Computed values

Within GGA-PBEsol, the (11-20) surface of NbWC in P3m1 (6.2 Å film) is found to have an electron work function of 3.96 eV. A (110) slab of Li$_{3}$Cd in Fm-3m (9.3 Å film) was studied in GGA-PBE, where its electron work function equals 3.29 eV. Within LDA, a (110) slab of half-Heusler ZrNiSn (8.6 Å film) is found to have an electron work function of 4.23 eV. A (001) slab of TaNb$_{2}$C$_{3}$ in Immm (14.3 Å film) was studied in GGA-PBE, where its electron work function equals 3.83 eV.